Task: estimate the HSE06-D3(BJ)//r²SCAN+rVV10 result for the etch step *Ga + *NH2 + HBr(g) → *Ga-Br + NH3(g) (HBr turning NH2 into NH3; once the site has reacted with 1 HBr) on GaN(10-10), with one OH on each top Ga and one H on each top N (0.99 nm² cell) (remark: not checked against measurements; other bonds change too).
Answer: reaction energy (from the separated reactants to the separated products) 0.02 eV and reaction energy (from the separated reactants to the separated products, at the best site found) 0.06 eV